Computed values

At the DFT-HSE06 level, interstitial Si near the interface of Si4O5N2 on Si(001) (d = 1.6 Å into Si from interface 1, 5-fold Si coordination for q = +2, 4-fold for q = -1) (remark: one site in one model; the defect moves or rebonds away from this site) shows a spin-only total magnetic moment of the supercell, charge state -1 of 1 Bohr magnetons, a length of the shortest bond formed by the Si atom, with Si, in the -1 charge state of 2.298 Å, an IAO atomic charge of Si for the defect in charge state -1 of -0.04 e and a largest atomic Hirshfeld spin population, on Si, charge state -1 of 0.20 Bohr magnetons.

According to r²SCAN ΔSCF on r²SCAN+rVV10 geometries, a C atom (in a molecule with no bond to the surface; bonded to 3 H and C; one of 3 alike) of intact adsorbed Sb(OEt)3 on α-cristobalite SiO2(101) with 4.9 Q³ silanols/nm² (adsorption density 0.61 nm⁻²) (remark: not checked against measurements) has an initial-state part of the C 1s shift (relative to C bonded to 3 H and C in gaseous Sb(OEt)3) of 0.56 eV.

According to PBEsol ΔSCF on r²SCAN+rVV10 geometries, a C atom (bonded to 3 H and C; C-C 1.49 Å) of intact adsorbed acetylacetone (enol) on hydroxylated m-HfO2(-111) termination (per nm²: 2.3 terminal OH, 2.3 μ-OH, 2.3 H2O) (adsorption density 0.76 nm⁻²) (remark: not checked against measurements; at best metastable, as a reacted form is lower) has a shift in carbon 1s binding energy from that of carbon bonded to 3 H and one C and lying 1.50 Å from its heavy neighbour in gaseous acetylacetone (Hacac) of -0.59 eV.

According to r²SCAN ΔSCF on r²SCAN+rVV10 geometries, a Mo atom (bonded to 2 O and 2 Cl, and to 2 N of the surface) of intact adsorbed MoO2Cl2 on GaN (10-10) face with all top gallium sites singly occupied by NH2 and all top nitrogen sites singly occupied by hydrogen (adsorption density 1.01 nm⁻²) (remark: not checked against measurements; less sure, as electrons probably drifted into a level that the hole pulls down; less sure for a transition metal in a compound) has a Mo 3d5/2 BE shift relative to gas-phase MoO2Cl2 (Mo bonded to 2 O and 2 Cl) of -3.39 eV and a ΔBE_final(Mo 3d5/2) (screening term, vs Mo bonded to 2 O and 2 Cl in gas-phase MoO2Cl2) of -1.71 eV.